First-principles data

Crystal & Symmetry & Case & Functional & Electron affinity (EA) [eV] \\
\hline
P-gold(I) bromide & - & 2D form, 1L & HSE06@PBE & 2.99 \\
tetragonal In2Ba3O6(101) surface & No. 139 & 12.4 Å thick layer & GGA-PBEsol & 3.47 \\
Hf2Sn2TeS3Se4 & - & sheet & GGA-PBE & 5.73 \\
rhombohedral ordered Ga0.8Al0.2Sb(11-20) surface & No. 160 & 4.4 Å thick layer & PBEsol+D3 & 3.71 \\
monoclinic Na3HF2(001) surface & No. 12 & 19.0 Å thick layer & GGA-PBEsol & 0.71 \\
AuAlTe2 & R3m & (11-20) surface, 8.9 Å film & GGA-PBEsol & 3.98 \\
fluorite-type strontium fluoride(111) surface & - & 13.2 Å thick layer & r²SCAN & 0.87 \\
trigonal ZnCd2MgS4(11-20) surface & No. 156 & 6.0 Å thick layer & GGA-PBEsol & 3.73 \\